Calculated properties

PET-OMAD-S (machine-learned potential) gives Ta3Mo2Rh (Cmmm) a lowest zone-center optical phonon frequency (negative if imaginary) of 101.6 1/cm.

AM05 gives B_N (next to 3 Hf and 3 Zr) in rhombohedral HfZrNbN2 (R3m) (7.14% B substitution) an electronic DOS in a window of about ±0.4 eV centered on the Fermi energy of 0.372 states/eV per atom.

r2SCAN gives orthorhombic La3ZnO6 (Cmc21) a length of lattice vector a of 9.451 Å, a b lattice parameter of 11.80 Å and a lattice parameter c of 5.682 Å.

PBEsol gives Ti5Si (Cmmm) (remark: doubtful: it relaxed to a cell whose proportions differ from the given one's by over 8%) an electronic DOS in a window of about ±0.4 eV centered on the Fermi energy of 1.327 states/eV per atom.

HSE06 gives neutral Va_Bi (site 2 of 2) in monoclinic ordered Cs1.5Rb0.5AgBi (Pm) (relative to the pure elements, supercell of 32 atoms) (remark: doubtful: it includes the strain energy of another functional's geometry) a formation energy E_f of 2.62 eV.

PET-OMat-S+D3(BJ) (machine-learned potential) predicts that trigonal ordered Ga0.625Al0.375Se0.875S0.125 (P3m1) has a formation enthalpy of -0.61 eV per atom.

r2SCAN gives the (010) surface of monoclinic ordered Mg0.25Cd0.75S0.25Se0.75 (Cm) (d_slab = 10.6 Å) a surface energy σ of 0.38 J m-2.

r2SCAN gives the (100) surface of orthorhombic Ti2C (Pnma) (d_slab = 9.9 Å) a surface energy σ of 2.78 J m-2.

SCAN+rVV10 predicts that the (110) surface of tetragonal Co2AlSi (P4/mmm) (d_slab = 15.2 Å) has a calculated VBM–CBM gap of 0.00 eV.

r2SCAN+rVV10 gives an isolated sheet of orthorhombic InGaSe3 (Cmc21) (layer count 1) a calculated VBM–CBM gap of 1.80 eV.

SevenNet-l3i5 (machine-learned potential) gives a neutral Sn-on-Au antisite (11-fold site) in Ca2Au3Sn2 (C2/m) (42-atom cell, from the pure elements) a formation energy E_f of 0.75 eV.

r2SCAN predicts that neutral Va_Pd (site 3 of 3) in orthorhombic Pt2Pd5Al (Pbam) (relative to the pure elements, supercell of 32 atoms) has a formation energy E_f of 1.27 eV.

rSCAN gives S_N (next to 3 Al and 1 Ga) in monoclinic ordered Ga0.5Al1.5NP (Cm) (1/8 substitution) (remark: doubtful: it includes the strain energy of another functional's geometry) a ΔE_sub of 0.25 eV.

vdW-DF-C09 predicts that Ba3PbO4 (Amm2) (remark: doubtful: it includes the strain energy of another functional's geometry) has a mixing energy relative to PbO and BaO in the Pbcm structure of -39.51 meV atom⁻¹.

HSE06 gives In_Al (site 1 of 4) in rhombohedral AgAl7 (R-3m) (1/28 substitution) a ΔE_sub of 0.74 eV.

HSE06 gives tetragonal Zr2NbRh (P4/mmm) (remark: doubtful: it includes the strain energy of another functional's geometry) a formation enthalpy of -0.46 eV per atom.

LDA gives the (010) surface of Sc2InN3 (C2/c) (14.4 Å film) a VBM depth below vacuum of 4.30 eV.

r2SCAN gives neutral Pd_Cu (5-fold site) in tetragonal La2PdCu3As4 (P-4m2) (30 atoms/cell) an electronic DOS in a window of about ±0.4 eV centered on the Fermi energy of 0.323 states/eV per atom.

optPBE-vdW gives neutral O_i in tetragonal Ag2CuSnS4 (I-4) (relative to the pure elements, supercell of 32 atoms) (remark: doubtful: it includes the strain energy of another functional's geometry) a formation energy E_f of -0.39 eV.

PBEsol gives monoclinic Cs4RhO4 (C2/m) (remark: doubtful) a directional harmonic mean hole mass ⟨1/mh*⟩⁻¹ of 2.383 mₑ.

r2SCAN gives the (001) surface of Pt2Pd2Ni5 (C2/m) (11.0 Å film) an electronic DOS in a window of about ±0.2 eV centered on the Fermi energy of 0.968 states/eV per atom, a degree of spin polarisation around EF of -68.70 % and a largest on-site spin moment of 1.041 μB.

r2SCAN gives Co2SnGe (P21/c) an atomic volume of 14.6 Å3/atom.

PBEsol predicts that Pd_Cu in tetragonal Ni2CuAl3 (P4/mmm) (1/4 substitution) has an electronic DOS in a window of about ±0.4 eV centered on the Fermi energy of 0.317 states/eV per atom.

r2SCAN gives neutral Va_C in hexagonal Nb4GaC2P (P-6m2) (32 atoms/cell) an electronic DOS in a window of about ±0.4 eV centered on the Fermi energy of 0.396 states/eV per atom.